When the etch step (*O)3SiF + H2S(g) → (*O)2SiF(SH) + *OH (H2S breaking the Si-O back bond) on α-cristobalite SiO2(101) with 4.9 single silanols per nm² (1.63 nm² cell) is calculated with HSE06-D3(BJ)//r2SCAN+rVV10, the theoretical initial thin-slab band gap including surface states is 7.76 eV, the highest occupied level of the slab relative to the vacuum level before reaction is -9.13 eV, the position of the slab's lowest empty level prior to reaction, with the vacuum level set to zero is -1.37 eV, the theoretical band gap of the thin slab at the transition state, including surface states is 6.08 eV and the theoretical gap between the highest occupied and lowest unoccupied levels of the thin slab with adsorbed products, including surface states is 6.57 eV.
When the etch step (*Si)SiHCl2 + HCl(g) → *SiH + SiHCl3(g) (HCl breaking the last Si-Si back bond) on H/Si(111) at a coverage of one H on every top-layer Si atom (1.15 nm² slab model) is calculated with HSE06-D3(BJ)//r2SCAN+rVV10 (remark: its k-points omit Γ, so the gap may be too wide), the theoretical initial thin-slab band gap including surface states is 1.85 eV, the highest occupied level of the slab relative to the vacuum level before reaction is -5.57 eV, the position of the slab's lowest empty level prior to reaction, with the vacuum level set to zero is -3.72 eV, the theoretical band gap of the thin slab at the transition state, including surface states is 1.85 eV, the theoretical thin-slab E_gap incl. surface states after reaction and desorption of any volatile product is 1.85 eV and the top of the slab's occupied states relative to vacuum at the end of the step, with any evolved gas removed is -5.27 eV.